Relaxed structures from a DFT study of VN (Fm-3m); in tension along [100]

They can include metastable forms, forms that only their symmetry keeps from distorting, and reference structures, such as a clean host or a free molecule. Many lattices were held, and may come from another functional.

The crystal (VN), relaxed in r2SCAN with its tensile strain held at 1% and its other strains free:
{"group": "I4/mmm", "cell": {"a": 2.893, "c": 4.14}, "sites": [["N", "2b", 0, 0, 0.5], ["V", "2a", 0, 0, 0]]}

The crystal (VN), relaxed in r2SCAN with its tensile strain held at 2.5% and its other strains free:
{"group": "I4/mmm", "cell": {"a": 2.884, "c": 4.202}, "sites": [["N", "2b", 0, 0, 0.5], ["V", "2a", 0, 0, 0]]}

The crystal (VN), relaxed in r2SCAN with its tensile strain held at 5% and its other strains free:
{"group": "I4/mmm", "cell": {"a": 2.871, "c": 4.304}, "sites": [["N", "2b", 0, 0, 0.5], ["V", "2a", 0, 0, 0]]}

The crystal (VN), relaxed in r2SCAN with its tensile strain held at 7.5% and its other strains free:
{"group": "I4/mmm", "cell": {"a": 2.859, "c": 4.407}, "sites": [["N", "2b", 0, 0, 0.5], ["V", "2a", 0, 0, 0]]}

The crystal (VN), relaxed in r2SCAN with its tensile strain held at 10% and its other strains free:
{"group": "I4/mmm", "cell": {"a": 2.847, "c": 4.509}, "sites": [["N", "2b", 0, 0, 0.5], ["V", "2a", 0, 0, 0]]}

The crystal (VN), relaxed in r2SCAN with its tensile strain held at 12.5% and its other strains free:
{"group": "I4/mmm", "cell": {"a": 2.837, "c": 4.612}, "sites": [["N", "2b", 0, 0, 0.5], ["V", "2a", 0, 0, 0]]}

The crystal (VN), relaxed in r2SCAN with its tensile strain held at 17.5% and its other strains free:
{"group": "I4/mmm", "cell": {"a": 2.818, "c": 4.817}, "sites": [["N", "2b", 0, 0, 0.5], ["V", "2a", 0, 0, 0]]}

The crystal (VN), relaxed in r2SCAN with its tensile strain held at 20% and its other strains free:
{"group": "I4/mmm", "cell": {"a": 2.81, "c": 4.919}, "sites": [["N", "2b", 0, 0, 0.5], ["V", "2a", 0, 0, 0]]}

The crystal (VN), relaxed in r2SCAN with its tensile strain held at 15% and its other strains free:
{"group": "I4/mmm", "cell": {"a": 2.827, "c": 4.714}, "sites": [["N", "2b", 0, 0, 0.5], ["V", "2a", 0, 0, 0]]}

The crystal (VN), relaxed in PBEsol with its tensile strain held at 1% and its other strains free:
{"group": "I4/mmm", "cell": {"a": 2.874, "c": 4.114}, "sites": [["N", "2b", 0, 0, 0.5], ["V", "2a", 0, 0, 0]]}

The crystal (VN), relaxed in PBEsol with its tensile strain held at 2.5% and its other strains free:
{"group": "I4/mmm", "cell": {"a": 2.867, "c": 4.175}, "sites": [["N", "2b", 0, 0, 0.5], ["V", "2a", 0, 0, 0]]}

The crystal (VN), relaxed in PBEsol with its tensile strain held at 5% and its other strains free:
{"group": "I4/mmm", "cell": {"a": 2.854, "c": 4.277}, "sites": [["N", "2b", 0, 0, 0.5], ["V", "2a", 0, 0, 0]]}

The crystal (VN), relaxed in PBEsol with its tensile strain held at 7.5% and its other strains free:
{"group": "I4/mmm", "cell": {"a": 2.843, "c": 4.379}, "sites": [["N", "2b", 0, 0, 0.5], ["V", "2a", 0, 0, 0]]}

The crystal (VN), relaxed in PBEsol with its tensile strain held at 10% and its other strains free:
{"group": "I4/mmm", "cell": {"a": 2.831, "c": 4.481}, "sites": [["N", "2b", 0, 0, 0.5], ["V", "2a", 0, 0, 0]]}

The crystal (VN), relaxed in PBEsol with its tensile strain held at 12.5% and its other strains free:
{"group": "I4/mmm", "cell": {"a": 2.82, "c": 4.582}, "sites": [["N", "2b", 0, 0, 0.5], ["V", "2a", 0, 0, 0]]}

The crystal (VN), relaxed in PBEsol with its tensile strain held at 17.5% and its other strains free:
{"group": "I4/mmm", "cell": {"a": 2.802, "c": 4.786}, "sites": [["N", "2b", 0, 0, 0.5], ["V", "2a", 0, 0, 0]]}

The crystal (VN), relaxed in PBEsol with its tensile strain held at 20% and its other strains free:
{"group": "I4/mmm", "cell": {"a": 2.794, "c": 4.888}, "sites": [["N", "2b", 0, 0, 0.5], ["V", "2a", 0, 0, 0]]}

The crystal (VN), relaxed in PBEsol with its tensile strain held at 15% and its other strains free:
{"group": "I4/mmm", "cell": {"a": 2.811, "c": 4.684}, "sites": [["N", "2b", 0, 0, 0.5], ["V", "2a", 0, 0, 0]]}

The crystal (VN), relaxed in RPBE with its tensile strain held at 1% and its other strains free:
{"group": "I4/mmm", "cell": {"a": 2.922, "c": 4.183}, "sites": [["N", "2b", 0, 0, 0.5], ["V", "2a", 0, 0, 0]]}

The crystal (VN), relaxed in RPBE with its tensile strain held at 2.5% and its other strains free:
{"group": "I4/mmm", "cell": {"a": 2.913, "c": 4.245}, "sites": [["N", "2b", 0, 0, 0.5], ["V", "2a", 0, 0, 0]]}

The crystal (VN), relaxed in RPBE with its tensile strain held at 5% and its other strains free:
{"group": "I4/mmm", "cell": {"a": 2.899, "c": 4.348}, "sites": [["N", "2b", 0, 0, 0.5], ["V", "2a", 0, 0, 0]]}

The crystal (VN), relaxed in RPBE with its tensile strain held at 7.5% and its other strains free:
{"group": "I4/mmm", "cell": {"a": 2.887, "c": 4.452}, "sites": [["N", "2b", 0, 0, 0.5], ["V", "2a", 0, 0, 0]]}

The crystal (VN), relaxed in RPBE with its tensile strain held at 10% and its other strains free:
{"group": "I4/mmm", "cell": {"a": 2.874, "c": 4.555}, "sites": [["N", "2b", 0, 0, 0.5], ["V", "2a", 0, 0, 0]]}

The crystal (VN), relaxed in RPBE with its tensile strain held at 12.5% and its other strains free:
{"group": "I4/mmm", "cell": {"a": 2.863, "c": 4.659}, "sites": [["N", "2b", 0, 0, 0.5], ["V", "2a", 0, 0, 0]]}

The crystal (VN), relaxed in RPBE with its tensile strain held at 17.5% and its other strains free:
{"group": "I4/mmm", "cell": {"a": 2.844, "c": 4.866}, "sites": [["N", "2b", 0, 0, 0.5], ["V", "2a", 0, 0, 0]]}

The crystal (VN), relaxed in RPBE with its tensile strain held at 15% and its other strains free:
{"group": "I4/mmm", "cell": {"a": 2.853, "c": 4.763}, "sites": [["N", "2b", 0, 0, 0.5], ["V", "2a", 0, 0, 0]]}
